First-principles data

compound  case  functional  remark  activation enthalpy at 298 K (from separated reactants, singlet path) [kJ/mol]
gas-phase reaction HfI4 + Si(OH)3(Si(OH)3) → Hf(Si(OH)3)I3 + SiI(OH)3  second reactant: a molecular model of an oxygen vacancy, which is an Si-Si bond; surface modeled: silica  r2SCAN-D4//ωB97X-D3(BJ)  not checked against measurements; the saddle lies below the separated products; another of the model's groups binds in the highest saddle, which may lie too low  70.8